DFT results

- ordered In$_{0.5}$Ga$_{0.5}$P$_{0.25}$As$_{0.75}$ (space group Cmm2, no. 35), P1 order with 67% unlike pairs: LDA (remark: doubtful: it includes the strain energy of another functional's geometry) energy relative to the Cmm2 ordering -0.088 meV atom⁻¹
- Li$_{3}$NbS$_{2}$Se$_{2}$ (space group Cc, no. 9), Cc order with 67% unlike pairs: rSCAN (remark: doubtful: it includes the strain energy of another functional's geometry) energy relative to the Cmm2 ordering 0.984 meV atom⁻¹
- ordered In$_{0.25}$Ga$_{0.75}$P$_{0.5}$Sb$_{0.5}$ (space group Cc, no. 9): HSE06 (remark: doubtful: it includes the strain energy of another functional's geometry) energy relative to the Cmm2 ordering 6.226 meV atom⁻¹